Relaxed structures from a DFT study of Ti on In's site at the P core of the 90° Shockley partial in InP (F-43m)

They can include metastable forms and reference structures, such as a clean host or a free molecule. Learned potentials proposed many of the starting structures, and made any amorphous part.

The defect in the dipole's cell (In287P288Ti, charge +1), relaxed in r2SCAN:
576
Lattice="20.4103 -20.5032 0.021 22.9027 20.5032 -0.0398 0 0 16.707" pbc="T T T"
P 21.231 -17.527 0.024
In 23.619 -16.661 0.019
P 16.281 -14.097 0.028
P 23.511 -14.107 0.01
In 18.697 -13.241 0.023
P 11.421 -10.685 0.031
P 18.676 -10.678 0.015
In 13.842 -9.807 0.011
In 21.089 -9.821 0.008
P 21.139 -7.26 0.006
In 30.645 -6.498 0.005
In 8.95 -6.406 0.025
In 16.334 -6.398 0.004
In 23.55 -6.394 -0.001
P 8.858 -3.841 0.024
In 3.958 -3 0.016
In 18.933 -2.983 -0.001
In 39.986 -2.965 0.037
P 3.569 -0.45 0.042
P 19.338 -0.444 -0.002
P 39.571 -0.423 0.04
In 1.121 0.423 0.008
In 8.179 0.435 0.049
P 36.864 2.957 0.029
P 15.014 3.11 -0.011
In 39.284 3.84 0.008
In 17.393 3.916 -0.007
P 31.906 6.303 0.03
P 24.602 6.413 -0.013
P 17.444 6.456 0
In 27.03 7.243 -0.007
In 34.316 7.229 0.008
In 19.837 7.3 -0.011
P 27.055 9.809 -0.006
P 19.836 9.85 0
In 29.477 10.648 0.011
In 15.041 10.66 0.021
In 22.235 10.7 -0.01
P 29.441 13.219 -0.007
P 22.175 13.258 -0.006
In 17.347 14.117 0.028
In 24.58 14.098 -0.013
P 24.45 16.658 -0.021
P 37.608 -3.829 0.084
In 32.99 -3.118 0.119
In 37.076 0.382 0.147
In 31.903 3.705 0.065
P 14.983 13.204 0.066
In 14.561 0.601 0.201
P 32.952 -0.578 0.265
In 12.056 0.633 1.428
In 12.669 -6.315 2.046
P 12.747 -3.722 1.952
In 25.423 0.431 1.975
P 25.723 2.983 2.048
P 11.443 3.062 2.009
In 28.193 3.79 2.048
In 6.756 3.897 2.04
In 13.806 3.973 2.043
In 9.067 7.301 2.035
P 17.635 -17.503 2.122
In 20.038 -16.648 2.114
P 19.921 -14.092 2.106
P 27.092 -14.066 2.078
In 15.04 -13.266 2.118
In 22.321 -13.235 2.098
P 15.04 -10.684 2.105
P 22.29 -10.68 2.093
P 29.449 -10.671 2.074
In 31.862 -9.884 2.081
In 10.216 -9.796 2.124
In 17.466 -9.823 2.104
In 24.687 -9.812 2.089
P 31.836 -7.356 2.075
P 17.519 -7.254 2.105
P 24.726 -7.258 2.085
P 10.233 -7.203 2.11
In 19.948 -6.401 2.094
In 27.127 -6.4 2.079
P 5.216 -3.84 2.115
P 20.103 -3.839 2.096
P 27.251 -3.844 2.07
In 7.638 -2.967 2.144
In 22.535 -2.964 2.073
In 29.654 -2.984 2.085
In 15.281 -2.943 2.067
P 30.376 -0.492 2.083
P 15.861 -0.443 2.146
P 22.959 -0.425 2.051
In 4.758 0.429 2.13
In 18.253 0.433 2.118
In 40.849 0.444 2.068
P 33.13 2.699 2.149
P 4.402 2.973 2.086
P 18.503 2.987 2.083
In 35.587 3.731 2.123
In 20.904 3.861 2.077
P 35.521 6.323 2.092
P 21.002 6.418 2.078
P 28.254 6.364 2.069
P 13.85 6.497 2.078
In 30.698 7.181 2.123
In 16.256 7.292 2.087
In 23.408 7.279 2.075
P 16.243 9.834 2.102
P 23.432 9.839 2.08
P 30.714 9.776 2.095
In 18.632 10.695 2.086
In 25.846 10.684 2.079
P 18.57 13.246 2.091
P 25.805 13.248 2.078
In 20.959 14.104 2.082
In 28.222 14.096 2.081
P 20.822 16.658 2.075
In 23.211 17.51 2.065
P 22.861 20.061 2.054
In 34.195 -6.451 2.175
In 36.395 -2.89 2.16
P 7.224 -0.415 2.231
P 35.699 -0.402 2.213
P 34.089 -3.909 2.264
Ti 32.901 0.245 2.372
P 12.186 -0.403 3.852
In 28.928 0.374 3.991
P 30.661 -4.065 4.141
In 26.103 -2.976 4.148
In 11.604 -2.911 4.101
P 26.499 -0.439 4.108
In 37.221 0.427 4.077
P 14.915 2.985 4.12
In 24.515 3.852 4.135
In 10.311 3.973 4.102
P 10.27 6.5 4.122
In 27.042 7.261 4.148
P 21.236 -17.519 4.203
In 23.625 -16.652 4.194
P 16.297 -14.086 4.201
P 23.512 -14.102 4.187
In 18.711 -13.236 4.194
In 25.9 -13.24 4.176
P 11.42 -10.703 4.206
P 18.685 -10.676 4.187
P 25.859 -10.693 4.175
In 28.252 -9.855 4.164
In 13.831 -9.784 4.185
In 21.096 -9.822 4.182
P 21.143 -7.264 4.178
P 28.251 -7.32 4.166
P 13.86 -7.193 4.162
In 30.663 -6.578 4.171
In 16.312 -6.374 4.19
In 23.55 -6.396 4.17
In 9.022 -6.289 4.199
P 16.431 -3.806 4.196
P 23.694 -3.841 4.162
P 37.666 -3.848 4.173
P 9.051 -3.673 4.199
In 3.933 -3.011 4.194
In 18.903 -2.966 4.177
P 3.548 -0.461 4.18
P 19.349 -0.432 4.233
P 39.681 -0.416 4.153
In 1.132 0.433 4.174
In 14.647 0.427 4.203
In 21.79 0.44 4.162
P 29.37 2.913 4.159
P 22.088 2.991 4.156
P 36.898 2.984 4.199
P 7.923 3.123 4.156
In 17.318 3.845 4.161
In 39.311 3.857 4.17
P 31.909 6.231 4.203
P 17.407 6.401 4.172
P 24.616 6.416 4.153
In 34.307 7.206 4.18
In 12.67 7.314 4.166
In 19.806 7.266 4.165
P 12.646 9.844 4.166
P 19.821 9.822 4.168
P 27.078 9.834 4.16
In 15.047 10.667 4.187
In 22.22 10.683 4.168
In 29.505 10.693 4.169
P 15.005 13.207 4.213
P 22.165 13.241 4.168
P 29.503 13.282 4.162
In 17.374 14.104 4.173
In 24.568 14.086 4.164
P 24.433 16.643 4.157
In 19.622 17.539 4.159
In 8.264 0.615 4.33
In 31.895 3.601 4.261
In 32.941 -3.067 4.4
P 32.341 -0.561 4.932
In 10.966 0.628 5.802
P 30.285 -0.625 5.902
P 27.219 -3.878 6.243
In 29.623 -3.1 6.205
In 22.529 -2.97 6.247
P 36.237 -0.474 6.225
P 22.945 -0.431 6.249
In 40.876 0.448 6.232
In 25.365 0.458 6.205
P 18.483 2.982 6.25
P 25.695 3.002 6.234
P 11.436 3.086 6.196
In 20.896 3.849 6.239
In 28.144 3.842 6.208
In 13.856 3.884 6.232
P 13.841 6.43 6.238
P 28.239 6.402 6.243
In 9.072 7.301 6.22
In 23.408 7.268 6.241
In 25.844 10.671 6.248
P 25.799 13.235 6.25
In 28.215 14.08 6.244
P 20.828 16.655 6.247
In 23.217 17.514 6.248
P 22.898 20.07 6.24
P 17.626 -17.505 6.305
In 20.034 -16.652 6.295
P 19.917 -14.095 6.286
P 27.095 -14.061 6.274
In 15.075 -13.224 6.286
In 22.319 -13.24 6.279
P 15.055 -10.654 6.271
P 22.286 -10.684 6.273
P 29.455 -10.665 6.254
In 31.86 -9.857 6.279
In 10.215 -9.796 6.287
In 17.481 -9.814 6.274
In 24.683 -9.819 6.262
P 17.529 -7.252 6.265
P 24.716 -7.267 6.26
P 31.851 -7.325 6.282
P 10.228 -7.202 6.286
In 34.237 -6.488 6.333
In 19.954 -6.4 6.264
In 27.119 -6.428 6.255
In 12.665 -6.319 6.269
P 5.204 -3.859 6.273
P 20.103 -3.844 6.256
P 12.734 -3.723 6.268
In 7.623 -2.98 6.268
In 36.53 -3.02 6.286
In 15.245 -2.92 6.301
P 7.061 -0.458 6.307
In 4.658 0.436 6.274
In 18.104 0.439 6.299
P 4.399 2.985 6.262
In 35.664 3.833 6.297
In 6.761 3.901 6.275
P 20.998 6.41 6.25
P 35.565 6.398 6.273
In 30.688 7.2 6.258
In 16.239 7.274 6.258
P 16.237 9.82 6.27
P 23.43 9.829 6.253
P 30.709 9.79 6.255
In 18.631 10.677 6.255
P 18.576 13.228 6.251
In 20.963 14.099 6.257
P 34.199 -3.949 6.408
P 15.623 -0.374 6.407
P 33.253 2.895 6.401
In 33.899 0.403 6.733
P 10.534 -0.473 8.072
In 29.13 0.433 8.104
P 26.633 -0.427 8.224
In 28.279 -9.809 8.341
P 28.304 -7.261 8.344
P 13.89 -7.227 8.339
In 23.547 -6.393 8.346
P 30.789 -3.869 8.333
P 16.477 -3.838 8.348
P 23.694 -3.834 8.336
In 11.278 -2.955 8.271
In 18.927 -2.981 8.348
In 26.104 -2.954 8.312
P 19.332 -0.442 8.348
P 39.776 -0.446 8.349
In 21.755 0.446 8.32
In 37.381 0.406 8.283
P 7.944 2.992 8.336
P 22.067 2.995 8.335
P 29.399 2.973 8.277
P 15.014 3.108 8.341
In 10.289 3.941 8.299
In 17.393 3.916 8.345
In 24.493 3.861 8.321
P 24.599 6.418 8.337
P 10.259 6.47 8.304
P 17.443 6.457 8.346
In 12.667 7.271 8.325
In 19.838 7.298 8.342
In 27.026 7.252 8.337
P 12.653 9.803 8.328
P 19.834 9.849 8.349
P 27.051 9.815 8.344
In 29.476 10.649 8.344
In 22.236 10.695 8.345
P 29.438 13.221 8.339
P 22.176 13.253 8.348
In 24.582 14.094 8.343
P 24.453 16.653 8.337
P 21.241 -17.522 8.383
In 23.628 -16.653 8.376
P 16.288 -14.086 8.381
P 23.523 -14.098 8.366
In 18.705 -13.235 8.375
In 25.902 -13.201 8.354
P 11.42 -10.677 8.384
P 18.679 -10.673 8.367
P 25.879 -10.655 8.351
In 13.841 -9.804 8.364
In 21.092 -9.818 8.36
P 21.137 -7.259 8.356
In 8.947 -6.403 8.376
In 16.332 -6.397 8.356
In 30.705 -6.427 8.358
P 37.698 -3.918 8.368
P 8.855 -3.838 8.378
In 3.962 -3.004 8.373
P 3.591 -0.452 8.405
In 1.153 0.429 8.384
In 8.173 0.434 8.407
P 36.898 2.943 8.382
In 31.883 3.764 8.407
In 39.304 3.858 8.36
P 31.892 6.345 8.369
In 34.313 7.239 8.356
In 15.047 10.645 8.364
P 15.006 13.187 8.403
In 17.392 14.042 8.352
In 19.643 17.5 8.35
In 33.196 -3.089 8.578
In 14.563 0.6 8.557
P 33.942 -0.627 9.203
In 12.057 0.631 9.785
P 35.97 -0.618 10.171
P 12.749 -3.717 10.305
P 29.985 -0.495 10.284
In 25.391 0.445 10.321
P 27.091 -14.067 10.432
P 22.287 -10.683 10.445
P 29.447 -10.674 10.428
In 31.86 -9.896 10.431
In 24.684 -9.818 10.44
P 31.842 -7.367 10.427
P 24.716 -7.266 10.433
In 19.942 -6.403 10.445
In 27.115 -6.416 10.423
In 12.671 -6.309 10.399
P 27.214 -3.861 10.403
P 20.092 -3.841 10.446
In 22.52 -2.965 10.419
In 29.612 -3.039 10.401
In 15.284 -2.94 10.422
P 22.939 -0.424 10.399
P 4.402 2.972 10.445
P 18.506 2.989 10.437
P 25.708 2.991 10.398
P 11.444 3.06 10.361
In 35.544 3.711 10.446
In 28.169 3.809 10.397
In 6.755 3.896 10.395
In 20.907 3.863 10.434
In 13.807 3.97 10.396
P 35.511 6.312 10.435
P 21.002 6.421 10.437
P 28.246 6.38 10.42
P 13.851 6.493 10.43
In 9.065 7.297 10.388
In 16.259 7.284 10.438
In 23.411 7.276 10.434
P 23.431 9.838 10.439
P 30.706 9.811 10.441
In 18.637 10.681 10.446
In 25.846 10.68 10.437
P 25.802 13.246 10.438
In 20.966 14.091 10.443
In 28.221 14.091 10.436
P 20.834 16.647 10.445
In 23.222 17.505 10.43
P 22.876 20.057 10.426
P 17.641 -17.506 10.478
In 20.045 -16.648 10.472
P 19.92 -14.095 10.46
In 15.031 -13.271 10.468
In 22.32 -13.238 10.451
P 15.037 -10.687 10.458
In 10.216 -9.783 10.475
In 17.463 -9.826 10.456
P 17.515 -7.256 10.457
P 10.233 -7.192 10.462
In 34.227 -6.555 10.542
P 5.213 -3.844 10.475
In 36.515 -3.126 10.467
In 7.635 -2.969 10.501
P 15.869 -0.441 10.501
In 4.755 0.427 10.502
In 18.262 0.435 10.476
In 40.873 0.449 10.453
In 30.678 7.228 10.457
P 16.246 9.823 10.452
P 18.577 13.23 10.457
P 7.221 -0.417 10.591
P 33.028 2.878 10.55
P 34.175 -4.027 10.687
In 32.297 0.411 10.85
P 12.194 -0.403 12.207
In 28.828 0.413 12.368
In 37.091 0.424 12.45
P 23.506 -14.108 12.542
In 18.697 -13.249 12.546
In 25.894 -13.247 12.531
P 18.676 -10.688 12.54
P 25.85 -10.701 12.528
In 28.243 -9.867 12.518
In 13.835 -9.776 12.537
In 21.087 -9.831 12.533
P 21.133 -7.273 12.528
P 28.234 -7.332 12.514
P 13.864 -7.186 12.515
In 30.648 -6.603 12.516
In 16.316 -6.37 12.544
In 23.538 -6.403 12.518
P 30.622 -4.087 12.467
P 23.671 -3.847 12.507
In 18.908 -2.965 12.535
In 26.075 -2.985 12.488
In 11.607 -2.91 12.455
P 3.53 -0.465 12.548
P 26.435 -0.44 12.468
P 39.57 -0.435 12.462
In 21.809 0.437 12.533
P 29.356 2.936 12.508
P 14.918 2.986 12.475
P 22.092 2.989 12.515
P 36.856 2.971 12.522
P 7.923 3.118 12.51
In 17.321 3.845 12.516
In 24.519 3.845 12.503
In 39.292 3.836 12.514
In 10.31 3.967 12.454
P 17.408 6.402 12.529
P 24.62 6.41 12.514
P 10.267 6.493 12.474
In 34.314 7.228 12.525
In 12.667 7.304 12.518
In 19.806 7.269 12.526
In 27.046 7.254 12.516
P 12.644 9.833 12.517
P 19.817 9.827 12.539
P 27.079 9.828 12.52
In 22.219 10.684 12.529
In 29.502 10.697 12.531
P 22.159 13.243 12.539
P 29.503 13.285 12.519
In 24.565 14.085 12.527
P 24.425 16.644 12.53
In 19.62 17.525 12.523
P 21.233 -17.525 12.564
In 23.622 -16.656 12.552
P 16.28 -14.105 12.551
P 11.424 -10.686 12.555
In 9.024 -6.286 12.555
P 37.677 -3.88 12.59
P 16.435 -3.803 12.551
P 9.053 -3.672 12.555
In 3.928 -3.014 12.557
P 19.362 -0.431 12.592
In 1.106 0.425 12.563
In 14.654 0.428 12.558
In 31.84 3.785 12.616
P 31.879 6.359 12.57
In 15.054 10.623 12.551
P 15.02 13.155 12.595
In 17.381 14.069 12.552
In 32.92 -3.154 12.733
In 8.267 0.611 12.686
P 32.215 -0.671 13.24
P 30.212 -0.65 14.244
In 10.97 0.629 14.154
In 29.562 -3.136 14.532
In 20.013 -16.667 14.647
P 19.9 -14.109 14.639
P 27.09 -14.068 14.628
In 22.304 -13.252 14.632
In 15.078 -13.222 14.641
P 15.056 -10.653 14.623
P 22.272 -10.696 14.625
P 29.445 -10.678 14.607
In 31.852 -9.874 14.628
In 10.218 -9.794 14.645
In 17.482 -9.814 14.628
In 24.669 -9.832 14.614
P 17.532 -7.253 14.619
P 24.694 -7.281 14.61
P 31.826 -7.344 14.632
P 10.232 -7.201 14.641
In 19.957 -6.401 14.619
In 27.094 -6.445 14.602
In 12.668 -6.318 14.624
P 5.206 -3.862 14.63
P 27.164 -3.895 14.585
P 20.11 -3.844 14.613
P 12.738 -3.722 14.622
In 7.624 -2.981 14.623
In 22.54 -2.973 14.611
P 36.119 -0.468 14.614
P 22.972 -0.435 14.624
In 4.658 0.432 14.629
In 25.406 0.443 14.622
In 40.718 0.424 14.616
P 4.399 2.981 14.617
P 18.484 2.983 14.606
P 25.703 2.992 14.604
P 11.437 3.086 14.55
In 20.898 3.847 14.598
In 28.155 3.813 14.597
In 35.65 3.849 14.646
In 6.76 3.896 14.628
In 13.856 3.885 14.587
P 13.841 6.43 14.594
P 21 6.408 14.607
P 28.244 6.382 14.613
P 35.566 6.41 14.617
In 9.068 7.29 14.572
In 16.241 7.268 14.62
In 23.41 7.265 14.6
P 16.238 9.812 14.644
P 23.432 9.826 14.61
P 30.706 9.808 14.627
In 18.624 10.692 14.628
In 25.847 10.668 14.607
P 25.801 13.232 14.607
In 20.948 14.113 14.624
In 28.217 14.078 14.603
P 20.798 16.673 14.632
In 23.192 17.523 14.613
P 22.791 20.072 14.598
P 17.597 -17.517 14.654
In 34.216 -6.526 14.688
In 36.464 -3.018 14.664
In 15.249 -2.919 14.657
P 7.061 -0.459 14.662
In 18.11 0.439 14.656
P 33.225 2.974 14.681
In 30.676 7.227 14.66
P 18.56 13.247 14.653
P 34.153 -3.991 14.756
P 15.628 -0.374 14.762
In 33.769 0.488 14.849
P 10.537 -0.475 16.422
In 11.28 -2.956 16.624
P 26.73 -0.44 16.626
In 29.311 0.343 16.625
In 25.89 -13.216 16.707
P 25.857 -10.675 16.704
In 28.255 -9.842 16.695
P 28.25 -7.303 16.694
P 13.891 -7.229 16.693
P 30.635 -3.964 16.674
P 16.481 -3.839 16.704
P 23.709 -3.835 16.699
In 26.123 -2.95 16.691
In 21.763 0.44 16.683
P 29.428 2.917 16.653
P 7.946 2.992 16.689
P 22.071 2.99 16.691
In 10.291 3.942 16.653
In 24.498 3.856 16.687
P 10.26 6.471 16.658
In 12.667 7.276 16.679
P 12.649 9.808 16.683
